First-principles data

Q: What does DD-r2SCAN give for the Mn<sub>La</sub> defect in hexagonal lanthanum(III) oxide (spin state with total moment 3 μB for defect charge +1 and 4 μB for defect charge 0, metastable form of the defect at charge +1) (remark: one charge is never the lowest (negative U); may be a broken-symmetry spin state; the host itself traps this carrier about as well)?
A: The charge-state transition level (+1/0) referenced to the VBM is 1.18 eV and the charge-state transition level (+1/0) under the CBM is 4.86 eV.

Q: What does HSE06 on r2SCAN geometries give for a Zn atom (bonded to 4 O; 3.88 Å from the defect) at an O vacancy holding one H (charge -1; as H on metal; the missing O was bonded to 2 In and 1 Ga; nearest metals Ga at 1.5 Å, In at 1.7 Å, In at 2.3 Å, Ga at 3.8 Å and In at 3.9 Å) in amorphous In-Ga-Zn oxide (In:Ga:Zn = 2:1:1) (remark: such values missed their lab check; a learned potential made the glass; metals trap two of the electrons, and in HSE06 such forms are almost never as stable as charge +1)?
A: The ⁶⁷Zn quadrupolar coupling constant C_Q is 15.4 MHz.

Task: estimate the r2SCAN + transition-state theory result for hydrogen interstitial in a-Ga<sub>2</sub>O<sub>3</sub> (N = 180 atoms, sample 3) (remark: a learned potential made the glass; the activation energy is too high, to judge by measurements).
Answer: E<sub>a</sub> from an Arrhenius fit of the defect diffusivity over 100–400 °C, charge state +1 1.21 eV and Arrhenius pre-exponential of the diffusivity as log10(D<sub>0</sub> in cm²/s), q = +1, T = 100–400 °C -1.3

Task: estimate the HISS result for fluorine substituting for oxygen in amorphous indium gallium zinc oxide (In:Ga:Zn = 2:1:3) (fourfold-coordinated O site, originally 1.86 Å from Ga, 1.99 and 2.07 Å from two Zn, 2.24 Å from In, Fermi level at the bottom of the conduction band, ½F<sub>2</sub> and ½O<sub>2</sub> as references) (remark: a learned potential made the glass; not checked against measurements; one site in one model).
Answer: energy required to form the defect in charge state +1 0.19 eV and energy required to form the defect in charge state -1 0.77 eV

Task: estimate the r2SCAN+rVV10 result for tetragonal (P42/nmc) HfO<sub>2</sub> with Si on 12.5% of the cation sites, the dopants occupying adjacent cation planes in turn, normal to the b axis of the polar phase (Hf<sub>28</sub>Si<sub>4</sub>O<sub>64</sub> cell at its equilibrium lattice parameters) (remark: not checked against measurements).
Answer: minimum pseudocubic lattice parameter 4.963 Å, intermediate-length cell edge in the pseudocubic setting 5.041 Å and longest pseudocubic lattice parameter 5.118 Å

Q: What does r2SCAN+rVV10 on rescaled rev-vdW-DF2 geometries give for Mg in place of one Si atom 3.1 Å below the Ni-terminated δ-Ni2Si(100) surface (axes b < a < c) (remark: the same calculation in rev-vdW-DF2 missed its lab check on pure metals)?
A: The segregation energy E<sub>seg</sub> with respect to the same type of site at a depth of 3.5 Å (negative if this site is favoured) is 0.14 eV.

Task: estimate the r2SCAN-D4/SMD//B3LYP-D4 with no outer waters result for [MoO<sub>2</sub>(OH)<sub>2</sub>(H<sub>2</sub>O)](aq) + C<sub>4</sub>H<sub>6</sub>O<sub>6</sub>(aq) = [MoO<sub>2</sub>(C<sub>4</sub>H<sub>5</sub>O<sub>6</sub>)(OH)(H<sub>2</sub>O)](aq) + H<sub>2</sub>O (ligand, in any protonation state: L-tartrate) (remark: not checked against measurements, and ωB97M-V/SMD's mean absolute error on binding constants is 8.1 log units).
Answer: log K at 25 °C 2.1

Q: What does B2GP-PLYP-D3(BJ)//ωB97X-D3(BJ) give for gaseous Br2 (name: bromine) (remark: not checked against measurements)?
A: The vertical electron affinity (VEA) is 1.34 eV, the adiabatic electron affinity (AEA) is 2.63 eV and the anion vertical detachment energy is 3.89 eV.

Q: What does RPBE//rev-vdW-DF2 give for SiH<sub>4</sub>* + F* → SiH<sub>3</sub>* + HF* on Ru/Si-terminated CsCl-type RuSi(110)?
A: The reaction barrier referenced to the separately adsorbed reactants is 1.36 eV.

Q: What does DFT-HSE06 give for interstitial S in wurtzite AlN (P63mc) (in the lowest form on its migration path) (remark: not checked against measurements)?
A: The algebraically smallest eigenvalue of P<sub>ij</sub>, the elastic dipole tensor, in the 0 charge state (positive if the crystal expands) is 21.4 eV, the median of the three elastic dipole tensor eigenvalues for the defect with charge 0 (positive when the crystal tends to expand) is 21.6 eV and the largest eigenvalue of the defect force-dipole tensor at charge 0 (positive when the defect expands the lattice) is 31.7 eV.

Task: estimate the DFT-r2SCAN result for the Σ5 (310)[001] symmetric tilt grain boundary in rock-salt MgO (remark: from thin grains and few k-points, so it can be tenths of an eV off).
Answer: highest occupied level minus bulk valence band maximum 0.02 eV and lowest empty level relative to the bottom of the bulk conduction band -1.54 eV

Task: estimate the scalar-relativistic r2SCAN result for an isolated pair of neutral V and Kr atoms (lowest electronic state found, relative to the separate atoms) (remark: not checked against measurements).
Answer: energy relative to the separated atoms at R = 0.6 Å 803.0 eV, energy relative to the separated atoms at R = 0.7 Å 492.7 eV and energy relative to the separated atoms at R = 0.8 Å 309.3 eV